Simulation summary

compound	symmetry	case	theory	surface energy per unit area [J/m2]
AlGa2As3 (11-20)	#156	film 10.0 angstroms in thickness	r2SCAN	0.8